{"compound": "GB diffusion of Ar in the Σ5 (210)[001] symmetric tilt GB of fcc Rh", "method": "DFT-r2SCAN", "remark": "this method missed its lab check", "Em of the substitutional Ar–Rh vacancy pair along [001] [eV]": 2.15, "Em of the substitutional Ar–Rh vacancy pair along [1-20] [eV]": 2.67, "diffusion barrier of the Ar interstitial or interstitialcy along [001] [eV]": 1.24}